DFT results

- Hf4N3 in C2/m: isotropic Eliashberg theory in r2SCAN superconducting Tc within the isotropic approximation to Eliashberg theory 1.2 K